First-principles data

| Compound | Space group | Case | Method | Remark | Result |
|---|---|---|---|---|---|
| As dangling bond with one As, one Ga and one In back-bond near the Al2O3/As-terminated In0.5Ga0.5As(001) interface | - | 1.4 Å into the In0.5Ga0.5As from interface 2, the lower As-terminated (001) face of In0.5Ga0.5As against Al2O3, total charge 0, reaction: As-H → H in one of that atom's back bonds | HISS | one path at one site in one model; the bonds that change differ from those named; the reactants have a lower arrangement; not checked against measurements | energy of the initial state relative to the neutral passivated site alone 0.36 eV |
| amorphous SiO2 slab bearing 4.1 OH per square nanometer of surface | - | band of the symmetric Mo-Cl stretch of Cl bonded to Mo (one mode per cell) at the reacting site after the step O-H* + O-MoOCl3* → (O)2MoOCl2* + HCl (earlier: MoOCl4 binds at O-H and loses Cl as HCl), A_cell = 1.5 nm² | rev-vdW-DF2 | not checked against measurements; one small patch, and a learned potential made the glass; the product may have lower forms; less sure, as it couples to atoms that were held | infrared intensity (per cell, field normal to the surface) 0.2 km/mol |
| θ-TaN(0001), with a full layer of NH in the places of the next N | - | reaction N-H* + Hf(NMe2)4 → N-Hf(NMe2)3* + HNMe2 (first ligand exchange), 0.89 nm² cell | r2SCAN+rVV10 | not checked against measurements; includes a rearrangement after desorption; its electronic state is in doubt | desorption energy of the gaseous product -0.24 eV |
| free-standing wz-GaN(0001) (bulk space group P6_3mc, thickness of 7 cation layers) | - | 2×2 supercell, 3 OH⁻ added on the face P points toward and 3 H⁺ on the opposite face, 1 substitutional Y_Ga per 35 Å² in the outermost cation layer of that opposite face | r2SCAN+rVV10 | not checked against measurements | solution energy (taking up rock-salt YN and giving off wurtzite GaN) 2.025 eV per Y |
| SiCl2N(CH3)2* → SiClN(CH3)2* + Cl* on Si/Ti-terminated Ti5Si3(0001) | - | - | rev-vdW-DF2 | this method missed its lab check; the program warned about an electronic state; the barrier may be too low, as DFT didn't follow the whole path | activation barrier from the adsorbed reactant 0.88 eV |
| hexagonal La2O3 | #164 | zirconium atom occupying a lanthanum lattice site paired with an oxygen vacancy defect, lowest-energy configuration for each charge state | HSE | not checked against measurements | change in formation energy at a hydrostatic volume change of -1.5% (charge +3, Fermi level at the valence band top) -28 meV; change in formation energy at a hydrostatic volume change of +1.5% (charge +3, Fermi level at the valence band top) 6 meV; change in formation energy at -2% biaxial strain in the (001) plane (charge +3, Fermi level at the valence band top) -198 meV; change in formation energy at +2% biaxial strain in the (001) plane (charge +3, Fermi level at the valence band top) 367 meV; change in formation energy at -1% strain under uniaxial stress along [100] in the most favourable orientation (charge +3, Fermi level at the valence band top) 64 meV; change in formation energy at +1% strain under uniaxial stress along [100] in the most favourable orientation (charge +3, Fermi level at the valence band top) 53 meV |
| reaction Ru(tmm)(CO)* → Ru(tmm)* + CO* on Al/Ru-terminated RuAl(110) | - | tmm: trimethylenemethane | RPBE//rev-vdW-DF2 | - | activation barrier from the adsorbed reactant 0.27 eV |
| protonolysis reaction Ga(OH)2F(g) + H2O(g) → Ga(OH)3(g) + HF(g) | - | - | collision-limit rate theory on PW6B95-D3(BJ)//ωB97X-D3(BJ) | the same calculation in ωB97M-V missed its lab check on rates; no saddle was found, and the real rate may be far lower | log10 of an upper bound on the rate constant in cm³ molecule⁻¹ s⁻¹ (100 °C, high-pressure limit) -13.7; log10 of an upper bound on the rate constant in cm³ molecule⁻¹ s⁻¹ (200 °C, high-pressure limit) -12.9; log10 of an upper bound on the rate constant in cm³ molecule⁻¹ s⁻¹ (300 °C, high-pressure limit) -12.3; log10 of an upper bound on the rate constant in cm³ molecule⁻¹ s⁻¹ (400 °C, high-pressure limit) -11.8 |